With r2SCAN with the gap of HSE06, with independent particles, we obtain for bismuth tin sulfide (Bi2SnS4) (Pnma, orthorhombic) an imaginary refractive index k of the film at 365 nm of 2.44 and a film n at 365 nm of 4.08.
Calculations on intermetallic Na2ZnPbSn4 (P1, triclinic) (temperature: 600, bands: hse06) with Boltzmann transport with scattering in proportion to the density of states (r2SCAN's bands fitted to HSE06's, with spin-orbit coupling) yield an undoped Seebeck coefficient at 600 K (scattering rate proportional to the DOS) of -60 μV K⁻¹.
With r2SCAN+rVV10, we obtain for beryllium diphosphide (I41/amd, tetragonal) a ΔH_f of -0.34 eV atom⁻¹.
Calculations on aluminum vanadium sulfide (AlVS4) (I222, orthorhombic) with r2SCAN+rVV10 yield a shear modulus G of 11 GPa and a Young's modulus (Y) of 27 GPa.
With r2SCAN, we obtain for behierite (tantalum orthoborate) (temperature: 300) a κ_L along c at 300 K (r2SCAN-BTE) of 51.82 W/m·K.
Calculations on a (1 0 0) slab of calcium titanosilicate (C2/c, monoclinic) with r2SCAN yield an E_surf of 0.79 J m⁻².
With HSE06, we obtain for MnSc2Se2S2 (Cm, monoclinic) a largest atomic magnetic moment of 4.41 Bohr magnetons, a volume magnetization μ_0M of 0.00 T and a ferromagnetic stabilization energy relative to the lowest competing magnetic order of -9 meV per magnetic atom.
With r2SCAN, we obtain for a (10-10) slab of Ti2InN MAX phase an E_surf of 1.49 J m⁻².
With phonons alone in PBEsol, at 300 K, we obtain for Co4Si7P (P-43m) an electronic mean free path ℓ at T = 300 K of 12.4 nm.
Calculations on SiC3 (P63mc, hexagonal) with r2SCAN yield a high-frequency dielectric constant of 5.88, a lowest optical phonon frequency at Γ of 52 cm-1, a maximum zone-center phonon frequency with LO-TO splitting of 2264 cm-1 and an average frequency of the IR-active modes of 423 cm-1.
With Boltzmann equation in r2SCAN, we obtain for intermetallic TiPdSn (P63mc, hexagonal) (temperature: 300) an average lattice thermal conductivity at 300 K (r2SCAN) of 8.27 W/m·K, a r2SCAN Boltzmann-equation mean phonon linewidth relative to frequency at 300 K of 0.66 % and a proportion of κ_L due to wave-like phonon tunnelling at 300 K (Boltzmann equation, r2SCAN) of 2.32 %.
With Boltzmann equation in PET-MAD, on a structure that the potential relaxed and DFT didn't, we obtain for tin germanide (Sn2Ge) (P42/ncm, tetragonal) (temperature: 300) a mean lattice thermal conductivity κ_L at 300 K (BTE, machine learning potential) of 11.75 W/m·K, a κ_L along the highest-κ_L direction (BTE, MLIP, 300 K) of 12.53 W/m·K, a lattice thermal conductivity along the least conductive direction at 300 K (BTE, machine-learned potential) of 10.18 W/m·K, a lattice thermal conductivity anisotropy ratio κ_max/κ_min at 300 K (BTE, machine-learned potential) of 1.23, an average isotopically pure lattice thermal conductivity at 300 K (BTE, machine-learning potential) of 12.15 W/m·K and an average phonon linewidth-to-frequency ratio at 300 K from the Boltzmann transport equation with a machine-learned interatomic potential of 0.83 %.
With AMSET without the carriers' screening of phonons (r2SCAN's bands fitted to HSE06's, with spin-orbit coupling), we obtain for copper antimony ditelluride (Pnma, orthorhombic) (temperature: 600, bands: hse06, carriers: electrons, doping: 19) a Seebeck coefficient calculated with AMSET at 600 K and an electron concentration of 10¹⁹ cm⁻³ of -407 μV K⁻¹, a (S²σ)_max (n-type, T = 600 K, AMSET) of 44.5 μW/(cm K²), a maximum n-type power factor along the best axis at 600 K (AMSET) of 88.9 μW/(cm K²) and an AMSET n-type PF_best/PF_worst at 600 K and the optimal doping for the best axis of 18.8.
Calculations on intermetallic NaLiCaPd2 (Pnma, orthorhombic) with r2SCAN yield a ρ_calc of 4.58 g/cm³, an energy of cohesion of 2.89 eV atom⁻¹ and a N(E_F) of 0.267 per eV per atom.
Calculations on a (2 0 1) slab of Zn4Si10O23F2 (C2, monoclinic) with r2SCAN yield an IP of 7.39 eV.
Calculations on BeB2C4N2 (P-3m1) with r2SCAN+rVV10 yield a cell volume per atom of 5.8 Å³/atom.